Calculated properties

Q: What does r2SCAN meta-GGA give for MnPtSn [#216] (keeping the UPtSn lattice)?
A: The elastic Debye temperature is 184.3 K.

Task: estimate the DFT (PBEsol) result for Ga2CS [#115].
Answer: elastic Debye temperature 488.1 K

Task: estimate the r2SCAN meta-GGA result for Cd2HfZrN4 [#10].
Answer: elastic Debye temperature 404.8 K

Task: estimate the DFT (PBEsol) result for Mg5In [#38].
Answer: elastic Debye temperature 282.9 K

Q: What does r2SCAN meta-GGA give for La3Cu2Sn4 [#12]?
A: The elastic Debye temperature is 265.0 K.

Task: estimate the HSEsol result for Pd2AuSn [#123] (remark: doubtful: it relaxed to a cell whose proportions differ from the given one's by over 8%).
Answer: elastic Debye temperature 205.6 K

Q: What does r2SCAN meta-GGA give for La2Se2HF [#187]?
A: The elastic Debye temperature is 337.4 K.

Q: What does r2SCAN meta-GGA give for LuIn3C3 [#194]?
A: The elastic Debye temperature is 412.2 K.

Q: What does r2SCAN meta-GGA give for Sr3Mg2Ag2P4 [#164]?
A: The elastic Debye temperature is 364.6 K.

Task: estimate the DFT (PBEsol) result for CrCo2B4 [#71].
Answer: elastic Debye temperature 888.9 K

Q: What does HISS give for Ba3Ga2Ge2 [#71]?
A: The elastic Debye temperature is 233.4 K.

Task: estimate the MACE-MPA-0 (machine-learned potential) result for SnSi7C2 [#8].
Answer: elastic Debye temperature 454.9 K